DFT results

r2SCAN run on La₂MoN₃ (space group Immm) finished: shear modulus = 80 GPa, Young's modulus = 204 GPa
r2SCAN run on Sc₂AlTe (space group Cmcm) finished: shear modulus = 40 GPa, Young's modulus = 99 GPa
r2SCAN, against HSE06's band edges run on tetragonal LaVO₄ (space group I4₁/amd), Ru_{V} finished: defect's donor level, below the conduction-band bottom = 1.75 eV, defect's acceptor level, above the valence-band top = 3.66 eV, defect's deepest level, from the nearer band edge = 1.75 eV, peak of the defect's emission = 1.56 eV, defect's classical barrier to capture = 0.47 eV
r2SCAN run on YGaGe(10-12) surface (space group P6₃/mmc) finished: work function = 4.06 eV
r2SCAN run on CdSiAsP (space group I212121), (110) surface finished: surface energy = 0.71 J/m2
r2SCAN+rVV10 run on YAlSe₃(22-1) surface (space group P2₁/c) finished: surface energy = 0.54 J/m2
r2SCAN run on Ti8Os8P8H (space group Pm), no spin finished: formation energy = -0.87 eV/atom
r2SCAN run on Mn₂NbS₆ (space group C2/m) finished: density = 3.68 g/cm³, energy above competing phases = 71 meV/atom, cohesive energy = 4.26 eV/atom, states at Fermi level = 0.35 per eV per atom
HSEsol run on Mg₈Hg₃BeSe₁₂ (space group P1) finished: magnetic moment = 0.00 μB/atom
r2SCAN run on Ti3Ta2C4 (space group C2/m) finished: bulk modulus = 235 GPa
r2SCAN run on Ba₂CaOsO₆ (space group Fm-3m) finished: shear modulus = 61 GPa, Young's modulus = 158 GPa
r2SCAN+rVV10 run on cubic RbGeI₃ finished: shear modulus = 13 GPa, Young's modulus = 34 GPa
r2SCAN run on Hg₃Cd₁₁ (space group Immm) finished: volume = 22.8 Å³/atom
r2SCAN+rVV10 run on AuPS₄(01-1) surface (space group P-1) finished: surface energy = 0.12 J/m2
r2SCAN run on Li₂Zn₃Ge₆O₁₆ (space group P2₁) finished: shear modulus = 71 GPa, Young's modulus = 184 GPa
r2SCAN run on Ca₃As₂ (space group R-3c) finished: formation energy = -1.33 eV/atom
strained cells' stresses (r2SCAN+rVV10) run on alpha-SnS (space group Pnma), temperature: 300, carriers: holes, doping: 19 finished: longitudinal modulus, as AMSET was given it = 62 GPa
r2SCAN+rVV10 run on orthorhombic Cu2GeSe3 (space group Imm2) finished: elongation of the equilibrium shape = 1.01, flatness of the equilibrium shape = 1.11, share of the equilibrium shape on its main form of face = 28 %, mean surface energy of the equilibrium shape = 0.508 J/m², formation energy of a 5 nm particle = -0.195 eV per atom, sphericity of the equilibrium shape = 0.92
the study of a defect in DD-RSH-CAM (with r2SCAN+rVV10's lattice and size correction) run on Ag3InGa2Se6 (space group I-4), interstitial P finished: defect's donor level by DD-RSH-CAM, below the conduction-band bottom = 0.97 eV, defect's acceptor level by DD-RSH-CAM, above the valence-band top = 1.06 eV, defect's deepest level by DD-RSH-CAM, from the nearer band edge = 0.79 eV
RPA, on RPBE's structures run on BeAlB(111) surface (space group F-43m) finished: adsorption energy of CO in the RPA = -0.58 eV
r2SCAN run on FeCuGa(102) surface (space group P4/nmm) finished: surface energy = 1.55 J/m2
the study of adsorption in HSE06+D4 (starting from r2SCAN's structures) run on Ti₄C₂O(100) surface (space group C2/m) finished: adsorption energy of H by HSE06+D4 = -1.64 eV
r2SCAN+D4 run on TaNbTe₄ (space group P1) finished: volume = 27.0 Å³/atom
HSE06 run on Zr₃SiO₈ (space group I-42m) finished: calculated least direct gap = 5.91 eV, calculated band gap with spin-orbit coupling = 5.70 eV, density = 5.59 g/cm³, energy above competing phases = 55 meV/atom
r2SCAN run on Pb₁₆AuZr₁₅O₄₈ (space group P1) finished: bulk modulus = 93 GPa
r2SCAN run on CeFe2Si2 (space group I4/mmm), (001) surface finished: surface energy = 1.85 J/m2
r2SCAN run on CaTaPd₆ (space group P4/mmm) finished: formation energy = -0.56 eV/atom
r2SCAN run on BaSe2S (space group P-421m) finished: shear modulus = 19 GPa, Young's modulus = 48 GPa
r2SCAN run on ScRuP (space group Pnma) finished: magnetic moment = 0.00 μB/atom
r2SCAN run on Sr2Pd2Sb (space group C2/c), (111) surface finished: work function = 2.36 eV
r2SCAN+D4 run on ZrTe5 (space group Cmcm), no spin finished: density = 5.87 g/cm³, states at Fermi level = 0.023 per eV per atom [experiment: ZrTe5 (Cmcm): density 6.079 g/cm³ (298 K, pycnometry)]
r2SCAN run on ScNi4Au (space group F-43m), (111) surface finished: surface energy = 1.99 J/m2